{"compound": "SiGe(100) covered by Cu₂As", "method": "r²SCAN with HSE06 band edges", "remark": "this method failed its lab check", "electron barrier [eV]": 0.39, "hole barrier [eV]": 0.65}
{"compound": "GaP(100) covered by RuAl", "method": "r²SCAN with HSE06 band edges", "remark": "this method failed a lab check: a barrier's change between two contacts on one III–V crystal; this method failed a lab check: a barrier's change between two nitrides or other such compounds on Si or Ge", "electron barrier [eV]": 1.42, "hole barrier [eV]": 0.82}
{"compound": "Si(111) covered by NiSi₂, with interfacial Zr", "method": "r²SCAN with HSE06 band edges", "remark": "this method failed its lab check", "electron barrier [eV]": 0.07, "hole barrier [eV]": 1.05}
{"compound": "monolayer TiS3 on Au(110)", "method": "r²SCAN+rVV10 with HSE06 band edges", "remark": "this method failed a lab check: a barrier's change between two contacts, against spectra", "electron barrier [eV]": 0.214, "hole barrier [eV]": 0.901}